Within r2SCAN meta-GGA, La₂Pd₃Cu (space group Pmm2) is found to have an imaginary part of the interband dielectric function at 0.5 eV of 39, an imaginary part of the interband dielectric function at 0.75 eV of 32, an imaginary part of the interband dielectric function at 1 eV of 28, an imaginary part of the interband dielectric function at 1.25 eV of 18, an imaginary part of the interband dielectric function at 1.5 eV of 14 and an imaginary part of the interband dielectric function at 2 eV of 17.